Computed values

[HISS] N dangling bond (backed by two Si) with added H near the interface of nitrided SiO2 on Si(001), 2.0 Å deep in a-SiO2, measured from interface 2 (remark: one site in one model; shallow levels aren't counted; a lower structure may be missing): stable charge state throughout the Si band gap = 0.00 e